formula, symmetry, system, method, remark, result
dolomite-type barium titanium borate, -, free holes, HSE06+SOC, -, Seebeck coefficient at 300 K (doping 1e+18 per cm³) 635 μV/K; Seebeck coefficient at 300 K (doping 1e+19 per cm³) 437 μV/K; Seebeck coefficient at 300 K (doping 1e+20 per cm³) 245 μV/K; Seebeck coefficient at 300 K (doping 1e+21 per cm³) 84 μV/K
CaTi₄O₉, P4/n, free holes, r2SCAN+SOC, -, Seebeck coefficient at 300 K (doping 1e+18 per cm³) 769 μV/K; Seebeck coefficient at 300 K (doping 1e+19 per cm³) 571 μV/K; Seebeck coefficient at 300 K (doping 1e+20 per cm³) 373 μV/K; Seebeck coefficient at 300 K (doping 1e+21 per cm³) 179 μV/K
Ba₂ScTaS₆, P2₁/c, electrons in the conduction band, r2SCAN+SOC, "The undoped crystal's own electrons and holes change the coefficient by 10 μV/K or more up to 10¹⁸ per cm³ at 900 K, and the second set's often at heavier doping and lower temperature too. Those values hang on the gap, and on giving electrons and holes the same relaxation time. r2SCAN usually makes a gap too narrow. HSE06 gives these bands a gap of 1.47 eV", Seebeck coefficient at 300 K (doping 1e+18 per cm³) -554 μV/K; Seebeck coefficient at 300 K (doping 1e+19 per cm³) -365 μV/K; Seebeck coefficient at 300 K (doping 1e+20 per cm³) -193 μV/K; Seebeck coefficient at 300 K (doping 1e+21 per cm³) -44 μV/K
indium titanate (In₂TiO₅), Pnma, electrons in the conduction band, r2SCAN+SOC, -, Seebeck coefficient at 300 K (doping 1e+18 per cm³) -347 μV/K; Seebeck coefficient at 300 K (doping 1e+19 per cm³) -163 μV/K; Seebeck coefficient at 300 K (doping 1e+20 per cm³) -48 μV/K